PBE+D3(BJ) run on TiS2 (P-3m1) finished: lattice constant a = 3.359 Å, lattice constant c = 5.513 Å [experiment: a = 3.408, c = 5.701 Å (CdI2 type)]
DFT-HSE06 run on Sb4PTe5, two-dimensional crystal, middle pair finished: calculated widest gap near the Fermi level = 1.010 eV, calculated gap between filled and empty levels = 0.000 eV
DFT-r2SCAN run on Rh2O3(III)-type In2O3, substitutional zinc on the indium site (Zn_{In}) (site 1 of 2), 1 in 16 finished: net spin moment of the cell = 1 μB, largest spin moment on one atom = 0.183 μB
DFT-PBEsol run on ZnBe3O4 (I-42m), substitutional lithium on the beryllium site (Li_{Be}) (site 1 of 2), under +0.5% of biaxial strain in the (001) plane, 1 in 15 finished: calculated widest gap near the Fermi level = 4.125 eV, calculated gap between filled and empty levels = 0.000 eV